| formula | system | functional | remark | result |
|---|---|---|---|---|
| amorphous In-Ga oxide (In:Ga = 1:1) | hydroxyl's O at interstitial H (charge +1) | r²SCAN with half a core hole | such values missed their lab check; a learned potential made the glass; some sites include a lasting rearrangement of the glass | O K-edge XAS centroid (528–548 eV, 1 eV broadening, calibrated to the measured ZnO peak, averaged over the 5 O sites bonded to 2 In) 539.89 eV; site-averaged O K-edge NEXAFS centroid for the 9 atoms with a first coordination shell of 2 In and 1 Ga (528–548 eV window, 1 eV broadening, calibrated to the experimental peak position of ZnO) 540.30 eV; O K-edge XAS centroid (528–548 eV, 1 eV broadening, calibrated to the measured ZnO peak, averaged over the 5 O sites bonded to 3 In) 539.81 eV; site-averaged O K-edge NEXAFS centroid for the 9 atoms with a first coordination shell of 1 In and 1 Ga (528–548 eV window, 1 eV broadening, calibrated to the experimental peak position of ZnO) 540.38 eV; mean change in the oxygen K-edge X-ray absorption onset energy of the same atom on introducing the defect (32 sites) 1.95 eV; shift of the O K-edge absorption threshold with respect to the same atom in the absence of the defect, minimum across 32 sites 0.74 eV |
| low-density a-InGaZnO$_{4}$ (ρ = 4.75 g/cm³) | random O atom, non-defective | LAK with a full core hole on r²SCAN geometries | such values missed their lab check; a learned potential made the glass | O K-edge XAS centroid (528–548 eV, 1 eV broadening, calibrated to the measured ZnO peak, averaged over the 3 O sites bonded to 2 In, 1 Ga and 1 Zn) 538.46 eV; site-averaged O K-edge NEXAFS centroid for the 4 atoms with a first coordination shell of 2 In and 1 Zn (528–548 eV window, 1 eV broadening, calibrated to the experimental peak position of ZnO) 538.19 eV; site-averaged O K-edge NEXAFS centroid for the 6 atoms with a first coordination shell of 1 In and 2 Ga (528–548 eV window, 1 eV broadening, calibrated to the experimental peak position of ZnO) 538.61 eV; O K-edge XAS centroid (528–548 eV, 1 eV broadening, calibrated to the measured ZnO peak, averaged over the 14 O sites bonded to 1 In, 1 Ga and 1 Zn) 538.54 eV; O K-edge XAS centroid (528–548 eV, 1 eV broadening, calibrated to the measured ZnO peak, averaged over the 4 O sites bonded to 1 In, 1 Ga and 2 Zn) 538.41 eV; site-averaged O K-edge NEXAFS centroid for the 4 atoms with a first coordination shell of 1 In and 2 Zn (528–548 eV window, 1 eV broadening, calibrated to the experimental peak position of ZnO) 538.37 eV |